Simulation summary

formula	symmetry	system	functional	remark	ΔEf [eV]
InGa2Al5N8	C222	neutral H interstitial, 32-atom cell, from the pure elements	PBEsol+D3(BJ)	doubtful: it includes the strain energy of another functional's geometry	2.31
Mg5AgSn4	No. 123	point defect Mg_{Sn} (q = 0) (site 1 of 2), relative to the pure elements, supercell of 40 atoms	PET-MAD-S 1.6 (machine-learned potential)	-	-0.03
InGa5Al2Sb8	No. 1	point defect v_{Al} (q = 0) (site 1 of 2), relative to the pure elements, supercell of 32 atoms	r²SCAN+D3(BJ)-ATM	doubtful: it includes the strain energy of another functional's geometry	2.29
PtPdNi3	C2/m	neutral Ni vacancy (next to 7 Ni, 2 Pd and 3 Pt), 30-atom cell, from the pure elements	r2SCAN meta-GGA	-	1.38
TaMo7	No. 123	point defect v_{Mo} (q = 0) (site 4 of 4), supercell of 32 atoms, under tantalum-rich conditions	HSE06 hybrid DFT	doubtful: it includes the strain energy of another functional's geometry	3.84
L21 ScAu2Al	-	point defect v_{Al} (q = 0), relative to the pure elements, supercell of 32 atoms	r2SCAN meta-GGA	doubtful	1.73
Ca2Cu2AsSb	No. 187	point defect v_{As} (q = 0), relative to the pure elements, supercell of 24 atoms	r²SCAN+SOC	-	4.01
Ga2AlN2As	Pm	neutral As interstitial, 24-atom cell, from the pure elements	r2SCAN meta-GGA	-	5.25